Computed values

RbMgFe2Cl8 (space group C2/m) was studied in r2SCAN+U+rVV10, where its calculated band gap Eg of the nonmetallic spin channel equals 5.32 eV.
Within r2SCAN meta-GGA, Fe₅Si₃ (space group Im-3m, no. 229) is found to have a calculated band gap Eg of the nonmetallic spin channel of 0.74 eV.
Within r2SCAN meta-GGA, TiCrSe₃ (space group P2₁/m, no. 11) is found to have a calculated band gap Eg of the nonmetallic spin channel of 0.99 eV.
Within r2SCAN+rVV10, TcTl₂OF₅ (space group Fmm2, no. 42) is found to have a calculated band gap Eg of the nonmetallic spin channel of 2.81 eV.
Ti₃NiEu₄O₁₂ (space group P-1, no. 2) was studied in r2SCAN+U, where its calculated band gap Eg of the nonmetallic spin channel equals 1.92 eV.
Cu₂Li₁₄S₉ (space group P-3, no. 147) was studied in r2SCAN meta-GGA, where its calculated band gap Eg of the nonmetallic spin channel equals 3.70 eV.
Within r2SCAN+rVV10, PaH₂I₂ (space group R-3m, no. 166) is found to have a calculated band gap Eg of the nonmetallic spin channel of 2.58 eV.
SrLaRh2O6 (space group Pmn21) was studied in r2SCAN meta-GGA, where its calculated band gap Eg of the nonmetallic spin channel equals 0.91 eV.